Calculations on neutral interstitial Ba (Ba_{i}) in Ba1 Mn1 O6 W1 (No. 149) (periodic cell with 27 atoms) with r2SCAN yield a net spin moment of the cell of 11 μB and a largest spin moment on one atom of 4.241 μB.
With LDA, we obtain for a substitutional P impurity at the S site (PS) (site 2 of 2) in S2 Se4 Zr3 (No. 156) (25% P substitution) (remark: doubtful) a net spin moment of the cell of 0.100 μB and a largest spin moment on one atom of 0.020 μB.